Task: estimate the non-spin-polarized r2SCAN+rVV10//rev-vdW-DF2 result for the reaction Ti(CH3C(CH2)CH3)(CH3)Cl2* → Ti(CH3)Cl2* + CH3C(CH2)CH3* on Al3Ti(110) (remark: the same calculation in rev-vdW-DF2 missed its lab check; these minima needn't be the lowest).
Answer: forward barrier height from the neighboring reactant-side minimum to the saddle point 0.215 eV and reverse barrier from the local minimum just after the transition state 0.155 eV

Q: What does DFT (r2SCAN) give for interstitial O in amorphous In-Ga-Zn oxide (In:Ga:Zn = 1:3:6) (charge 0, as a peroxide ion, with O bonded to Ga at 1.94 Å, Ga at 1.97 Å, Zn at 2.35 Å, and O bonded to Zn at 2.06 Å, Zn at 2.32 Å, Zn at 2.49 Å) (remark: a learned potential made the glass; the holes would rather be in the valence band)?
A: The d(O–O) is 1.496 Å, the highest harmonic vibrational frequency of the defect atoms (host fixed) is 853 cm^-1 and the mean QTAIM charge of those O atoms is -0.73 e.

Q: What does rev-vdW-DF2 on r2SCAN+rVV10 geometries give for one Mn atom on free-standing monolayer 1H-WSe2 with one Se vacancy in the upper face (remark: the same calculation in r2SCAN+rVV10 missed its lab check)?
A: The E_ads at the most favorable site, referenced to the isolated atom, positive for binding is 3.26 eV, the ETS − E_free atom for penetration through the sheet is -0.47 eV, the energy of the most strongly bound site measured from the adatom state on the pristine sheet is -2.90 eV and the ETS for penetration vs. adatom on the pristine sheet is -0.11 eV.

Task: estimate the transition-state theory on optB88-vdW//r2SCAN+rVV10 result for the reaction [C2F3O2]* + Ru(tmm)(CO)3 → [C2F3O2]Ru(tmm)(CO)2* + CO (Ru(tmm)(CO)3 = tricarbonyl(trimethylenemethane)ruthenium) at a full inhibitor layer of CF3COOH (bound by CF3COOH + NH2* → C2O2F3* + NH3; 3.4 per nm²) on amorphous Si3N4 surface with 4.3 NH2 nm⁻² and 4.3 NH nm⁻² (10 Pa gas pressure, 1.16 nm² cell) (remark: not checked against measurements; its edge-sharing tetrahedra may be unusually reactive; one patch of a glass that a learned potential made; the slab has a lower form; with estimated vibrations).
Answer: log10[k_des(product) (s⁻¹)] at 250 °C 12.9